DFT results

Within r2SCAN shifted to the HSE06 gap, alpha-CsFO₂S [Pnma] is found to have an onset of direct absorption at 1 per μm of 6.20 eV, a calculated onset above band gap of 0.02 eV, an onset of direct absorption at 10 per μm of 6.31 eV, a direct absorption at 589 nm of 0.00 per μm and an efficiency of an ideal solar cell 0.5 μm thick by direct absorption of 0.0 %.

Cs2FeCl4 [I4/mmm] was studied in r2SCAN+U+rVV10 shifted to the HSE06 gap, where its onset of direct absorption at 1 per μm equals 4.96 eV, its calculated onset above band gap equals 0.94 eV, its onset of direct absorption at 10 per μm equals 5.00 eV, its direct absorption at 589 nm equals 0.00 per μm and its efficiency of an ideal solar cell 0.5 μm thick by direct absorption equals 0.0 %.

ScCrO2Cl2 [Pmm2] was studied in r2SCAN+U+rVV10 shifted to the HSE06 gap, where its onset of direct absorption at 1 per μm equals 3.74 eV, its calculated onset above band gap equals 0.19 eV, its onset of direct absorption at 10 per μm equals 4.60 eV, its direct absorption at 589 nm equals 0.00 per μm and its efficiency of an ideal solar cell 0.5 μm thick by direct absorption equals 0.4 %.

CrSn2F6 [P-1] was studied in r2SCAN+U+rVV10 shifted to the HSE06 gap, where its onset of direct absorption at 1 per μm equals 3.35 eV, its calculated onset above band gap equals 0.24 eV, its onset of direct absorption at 10 per μm equals 5.28 eV, its direct absorption at 589 nm equals 0.00 per μm and its efficiency of an ideal solar cell 0.5 μm thick by direct absorption equals 1.9 %.

Within r2SCAN+rVV10 shifted to the HSE06 gap, TlPbPmBr6 [P-31c] (remark: 4f levels left out) is found to have an onset of direct absorption at 1 per μm of 4.39 eV, a calculated onset above band gap of 0.11 eV, an onset of direct absorption at 10 per μm of 4.64 eV, a direct absorption at 589 nm of 0.00 per μm and an efficiency of an ideal solar cell 0.5 μm thick by direct absorption of 0.0 %.

Within r2SCAN+rVV10 shifted to the HSE06 gap, C₃H₅CdNO₂S [P2₁2₁2₁] is found to have an onset of direct absorption at 1 per μm of 4.94 eV, a calculated onset above band gap of 0.41 eV, an onset of direct absorption at 10 per μm of 5.31 eV, a direct absorption at 589 nm of 0.00 per μm and an efficiency of an ideal solar cell 0.5 μm thick by direct absorption of 0.0 %.

Within r2SCAN+rVV10 shifted to the HSE06 gap, C₁₆H₁₂ClFO₃S [P1̄] is found to have an onset of direct absorption at 1 per μm of 4.24 eV, a calculated onset above band gap of 0.01 eV, an onset of direct absorption at 10 per μm of 4.32 eV, a direct absorption at 589 nm of 0.00 per μm and an efficiency of an ideal solar cell 0.5 μm thick by direct absorption of 0.0 %.

Within r2SCAN+rVV10 shifted to the HSE06 gap, C₁₁H₉NO₂Se [P1̄] is found to have an onset of direct absorption at 1 per μm of 4.94 eV, a calculated onset above band gap of 0.09 eV, an onset of direct absorption at 10 per μm of 5.39 eV, a direct absorption at 589 nm of 0.00 per μm and an efficiency of an ideal solar cell 0.5 μm thick by direct absorption of 0.0 %.

Within r2SCAN shifted to the HSE06 gap, MgNa₄Se₆Si₂ [C2] is found to have an onset of direct absorption at 1 per μm of 3.78 eV, a calculated onset above band gap of 0.02 eV, an onset of direct absorption at 10 per μm of 4.10 eV, a direct absorption at 589 nm of 0.00 per μm and an efficiency of an ideal solar cell 0.5 μm thick by direct absorption of 0.3 %.

C12H12Ho2N2O16 [P-1] was studied in r2SCAN+rVV10 shifted to the HSE06 gap (remark: 4f levels left out), where its onset of direct absorption at 1 per μm equals 5.22 eV, its calculated onset above band gap equals 0.35 eV, its onset of direct absorption at 10 per μm equals 6.23 eV, its direct absorption at 589 nm equals 0.00 per μm and its efficiency of an ideal solar cell 0.5 μm thick by direct absorption equals 0.0 %.

ClCs₄FH₂ [Imma] was studied in r2SCAN+rVV10 shifted to the HSE06 gap, where its onset of direct absorption at 1 per μm equals 4.34 eV, its calculated onset above band gap equals 0.10 eV, its onset of direct absorption at 10 per μm equals 4.63 eV, its direct absorption at 589 nm equals 0.00 per μm and its efficiency of an ideal solar cell 0.5 μm thick by direct absorption equals 0.0 %.

C₁₈H₁₈Br₂O₁₀ [P1̄] was studied in r2SCAN+rVV10 shifted to the HSE06 gap, where its onset of direct absorption at 1 per μm equals 3.91 eV, its calculated onset above band gap equals 0.19 eV, its onset of direct absorption at 10 per μm equals 3.99 eV, its direct absorption at 589 nm equals 0.00 per μm and its efficiency of an ideal solar cell 0.5 μm thick by direct absorption equals 0.1 %.

Cl₆MnU [P3̄1c] was studied in r2SCAN+U+rVV10 shifted to the HSE06 gap, where its onset of direct absorption at 1 per μm equals 3.08 eV, its calculated onset above band gap equals 0.04 eV, its onset of direct absorption at 10 per μm equals 4.57 eV, its direct absorption at 589 nm equals 0.00 per μm and its efficiency of an ideal solar cell 0.5 μm thick by direct absorption equals 1.4 %.

Within r2SCAN+rVV10 shifted to the HSE06 gap, H₆O₆PtRb₂ [P3̄] is found to have an onset of direct absorption at 1 per μm of 4.89 eV, a calculated onset above band gap of 0.23 eV, an onset of direct absorption at 10 per μm of 6.31 eV, a direct absorption at 589 nm of 0.00 per μm and an efficiency of an ideal solar cell 0.5 μm thick by direct absorption of 0.0 %.

Ba₂N₃Ta [Cmce] was studied in r2SCAN shifted to the HSE06 gap, where its onset of direct absorption at 1 per μm equals 3.09 eV, its calculated onset above band gap equals 0.21 eV, its onset of direct absorption at 10 per μm equals 3.39 eV, its direct absorption at 589 nm equals 0.00 per μm and its efficiency of an ideal solar cell 0.5 μm thick by direct absorption equals 4.0 %.

FO₃ScSr₂ [P4/nmm] was studied in r2SCAN shifted to the HSE06 gap, where its onset of direct absorption at 1 per μm equals 6.00 eV, its calculated onset above band gap equals 0.78 eV, its onset of direct absorption at 10 per μm equals 6.32 eV, its direct absorption at 589 nm equals 0.00 per μm and its efficiency of an ideal solar cell 0.5 μm thick by direct absorption equals 0.0 %.

O₇Pb₂Sb₂ [Ima2] was studied in r2SCAN shifted to the HSE06 gap, where its onset of direct absorption at 1 per μm equals 3.49 eV, its calculated onset above band gap equals 0.29 eV, its onset of direct absorption at 10 per μm equals 4.18 eV, its direct absorption at 589 nm equals 0.00 per μm and its efficiency of an ideal solar cell 0.5 μm thick by direct absorption equals 1.3 %.

Within r2SCAN+rVV10 shifted to the HSE06 gap, C18H30N8NiO10 [P-1] is found to have an onset of direct absorption at 1 per μm of 3.74 eV, a calculated onset above band gap of 0.13 eV, an onset of direct absorption at 10 per μm of 3.77 eV, a direct absorption at 589 nm of 0.00 per μm and an efficiency of an ideal solar cell 0.5 μm thick by direct absorption of 0.5 %.

Within r2SCAN+rVV10 shifted to the HSE06 gap, C4H6AgN3 [I-42d] is found to have an onset of direct absorption at 1 per μm of 4.60 eV, a calculated onset above band gap of 0.33 eV, an onset of direct absorption at 10 per μm of 4.79 eV, a direct absorption at 589 nm of 0.00 per μm and an efficiency of an ideal solar cell 0.5 μm thick by direct absorption of 0.0 %.

Within r2SCAN shifted to the HSE06 gap, KBe2ScF8 [C2/m] is found to have an onset of direct absorption at 1 per μm of 8.50 eV, a calculated onset above band gap of 0.06 eV, an onset of direct absorption at 10 per μm of 9.57 eV, a direct absorption at 589 nm of 0.00 per μm and an efficiency of an ideal solar cell 0.5 μm thick by direct absorption of 0.0 %.

Within r2SCAN+U shifted to the HSE06 gap, GaMgMnO₄ [P4₁22] is found to have an onset of direct absorption at 1 per μm of 3.17 eV, a calculated onset above band gap of 0.20 eV, an onset of direct absorption at 10 per μm of 4.72 eV, a direct absorption at 589 nm of 0.00 per μm and an efficiency of an ideal solar cell 0.5 μm thick by direct absorption of 1.9 %.

Within r2SCAN+rVV10 shifted to the HSE06 gap, Au₂Br₃ClRb₆ [C2/m] is found to have an onset of direct absorption at 1 per μm of 3.91 eV, a calculated onset above band gap of 0.17 eV, an onset of direct absorption at 10 per μm of 3.91 eV, a direct absorption at 589 nm of 0.00 per μm and an efficiency of an ideal solar cell 0.5 μm thick by direct absorption of 0.1 %.

Within r2SCAN shifted to the HSE06 gap, GaAsO₄·H₂O [C2/c] is found to have an onset of direct absorption at 1 per μm of 5.74 eV, a calculated onset above band gap of 0.57 eV, an onset of direct absorption at 10 per μm of 6.47 eV, a direct absorption at 589 nm of 0.00 per μm and an efficiency of an ideal solar cell 0.5 μm thick by direct absorption of 0.0 %.

TlInAl2Br8 [R-3] was studied in r2SCAN shifted to the HSE06 gap+SOC, where its onset of direct absorption at 1 per μm equals 3.95 eV, its calculated onset above band gap equals 0.04 eV, its onset of direct absorption at 10 per μm equals 4.67 eV, its direct absorption at 589 nm equals 0.00 per μm and its efficiency of an ideal solar cell 0.5 μm thick by direct absorption equals 0.0 %.